Calculated properties

compound; symmetry; method; remark; result
YMnAl5; P4/mmm; DFT-r2SCAN; -; "4d orbital population per Y atom (occupied states) 2.6; occupied Y 4d band center relative to the Fermi level -2.45 eV; 3d orbital population per Mn atom (occupied states) 6.0; occupied Mn 3d band center relative to the Fermi level -2.08 eV; 3p orbital population per Al atom (occupied states) 2.1; occupied Al 3p band center relative to the Fermi level -3.10 eV"
HoDy₂Rb₃O₆; C2/m; DFT-HSE06; 4f levels left out; calculated electronic band gap 5.08 eV